Calculated properties

* CsKP3 in Fmmm: GGA-PBEsol theoretical direct band gap 0.629 eV
* As2Ba3Be3H3P in R3: LC-ωPBE theoretical direct band gap 7.048 eV